* Y2ScPt6Pd3 in No. 12, +0.75% biaxial strain in the (010) plane: r2SCAN longest distance from Y to its first shell of neighbours 2.921 Å, strain normal to the (010) plane -0.597 %